1. metallic silver (Ag) [Fm-3m], F trapped at a vacancy, nearest neighbors of F: 12 Ag: r2SCAN shortest fluorine-silver distance 2.64 Å, F–vacancy distance (vacancy on the nearest ideal Ag site) 0.40 Å